When N-doped Σ7 (321)[1̄11] symmetric tilt grain boundary in fcc Cu (1 solute atom per 0.96 nm²) is calculated with r²SCAN (remark: not checked against measurements), the surface segregation energy from an interstitial site in bulk Cu, solute at its most stable site on either fracture surface (negative if bound) is -1.08 eV.